{"formula": "InAl2P2Sb(100) surface", "sg": "I-4m2, tetragonal", "case": "6.2 Å thick film", "xc": "DFT-r2SCAN", "EA [eV]": 4.83}
{"formula": "BaSrAg8Zn2", "sg": "P-6m2, hexagonal", "xc": "DFT-r2SCAN", "calculated density [g/cm3]": 7.801, "mean nearest-neighbor separation [angstrom]": 2.853, "lattice constant a [angstrom]": 5.834, "cell parameter along the c axis [angstrom]": 8.801, "average nearest-neighbor distance around Sr (CN = 18) [angstrom]": 3.551, "average nearest-neighbor distance around Ba (CN = 18) [angstrom]": 3.567}
{"formula": "NiZn2Al6", "sg": "P31m", "xc": "DFT-r2SCAN", "lattice constant a [angstrom]": 6.907, "cell parameter along the c axis [angstrom]": 3.262}
{"formula": "Ti5MoRu4", "sg": "P4/mmm", "case": "(110) surface, 8.6 Å film", "xc": "DFT-PBEsol", "DOS near EF (about ±0.2 eV) [states/eV per atom]": 0.921}
{"formula": "Sc3IrO6", "sg": "R-3", "case": "neutral Sc vacancy, 40-atom cell", "xc": "DFT (LDA)", "cell spin magnetic moment [μ_B]": 3, "largest atomic spin magnetic moment [μ_B]": 0.551}
{"formula": "LuAg4(101) surface", "sg": "I4/m, tetragonal", "case": "10.5 Å thick film", "xc": "DFT-HSE06", "calculated Eg [eV]": 0.00}
{"formula": "BeZnGe2As4", "sg": "I-4, tetragonal", "case": "In replacing Ge (site 1 of 2), x_In = 25%", "xc": "DFT-HSE06", "calculated largest gap near EF [eV]": 0.962, "calculated energy of the lowest unoccupied state relative to the highest occupied state [eV]": 0.000}
{"formula": "antiferrodistortive STO", "case": "Ir replacing Sr, on 1 of 8 sublattice sites", "xc": "r2SCAN+D3(BJ)-ATM", "ΔE_sub [eV]": 10.97}
{"formula": "PtNi5Al6", "sg": "Pmmm, orthorhombic", "case": "neutral interstitial O, cell size N_atoms = 24", "xc": "HSE12s", "DOS near EF (about ±0.4 eV) [states/eV per atom]": 0.253}
{"formula": "Ti4SnC2Se", "sg": "P-6m2, hexagonal", "case": "neutral vacancy on the C sublattice, cell size N_atoms = 32", "xc": "vdW-DF2", "DOS near EF (about ±0.4 eV) [states/eV per atom]": 0.570}
{"formula": "Cd3HgTe4", "sg": "I-42m, tetragonal", "case": "Sb replacing Cd (site 2 of 2), on 1 of 15 sublattice sites", "xc": "PET-OMat-S+D3(BJ) (machine-learned potential)", "ΔE_sub [eV]": 1.68}
{"formula": "InAl4As3Sb2(100) surface", "sg": "C2, monoclinic", "case": "4.7 Å thick film", "xc": "DFT-r2SCAN", "ionization energy [eV]": 4.91}